r²SCAN gives PtS2 (Pa-3, no. 205) (remark: doubtful: it includes the strain energy of another functional's geometry) a ΔE vs. 1T structure of 262.6 meV/atom.

MACE-MPA-0 (machine-learned potential) gives In3GaAs4 (P3m1, no. 156) a Voigt–Reuss–Hill shear modulus of 23.57 GPa, a Hill Young's modulus EH of 61.53 GPa, an elastic stiffness c11 of 83.13 GPa, an elastic stiffness c12 of 42.48 GPa, an elastic stiffness c13 of 28.63 GPa and an elastic stiffness c33 of 108.8 GPa.